crystal  space group  system  method  C<sub>Q</sub>(¹¹B) [MHz]  Voronoi atomic spin population ρ [electrons]
h-boron nitride  P6<sub>3</sub>/mmc, no. 194  N on the B site next to B on the N site, at the measured lattice, charge +1, spin 1/2, about Cs symmetry, nucleus: B with 3 N at 1.39 to 1.55 Å, 2.45 Å from the atom with the most spin  r2SCAN on HSE06 geometries  3.38  0.009